Eu₂MnSi₂O₇ (P4̄2₁m)
functional: PBEsol+U
remark: signs depend on the cell's orientation
piezo constant e14: -0.02 C/m2
piezo constant e36: -0.14 C/m2

α-IrSn₄, at 600 K
functional: r2SCAN meta-GGA
remark: metallic, and in good metals electrons carry most of the heat; the lattice part leaves out scattering by electrons, so may be too high
intragrain lattice thermal conductivity along a for a grain size of 100 nm: 1.1 W/m-K
lattice contribution to the thermal conductivity along b within one grain of size 100 nm: 1.1 W/m-K
phonon thermal conductivity in the c direction inside one 100 nm grain: 1.3 W/m-K